{"compound": "monoclinic MgCd₂ZnSO₃", "space_group": "Pm, monoclinic", "system": "-0.8% uniaxial strain parallel to [010]", "method": "HSE", "computed direct gap Eg,dir [eV]": 1.641, "strain energy [meV atom⁻¹]": 0.282, "uniaxial stress σ (positive in tension) [GPa]": -0.719}
{"compound": "tetragonal RbKCa₂P₂", "space_group": "P4mm, tetragonal", "method": "PET-OMat-S (machine-learned potential)", "elastic stiffness coefficient c44 [GPa]": 5.06, "VRH Poisson's ratio": 0.307, "polycrystalline longitudinal sound velocity [km/s]": 4.043, "speed of sound (shear waves, polycrystal) [km/s]": 2.133, "Debye temperature from elastic constants [K]": 222.3}